First-principles data

Crystal & Space group & Case & Method & Remark & Result \\
\hline
AgInSeTe & R3m & - & HSE06 & doubtful & mean Fermi velocity 4.012 10⁵ m/s \\
Ta$_{2}$Re$_{4}$Mo & C2/m & - & PBEsol & without LO-TO splitting & top optical phonon 235 cm⁻¹ \\
CrSn$_{2}$ & P6$_{2}$22 & +0.75% biaxial strain in the (0001) plane & optB88-vdW & - & density of states within about 0.2 eV of the Fermi level 0.723 states/eV per atom; spin polarisation near the Fermi level 9.88 %; largest spin moment on one atom 2.668 μB \\
V$_{5}$W$_{3}$Pd$_{4}$ & Imm2 & - & HISS & doubtful: the average over energy may be far from the value at the Fermi level itself, and can even change the other way & density of states within about 0.4 eV of the Fermi level 0.473 states/eV per atom \\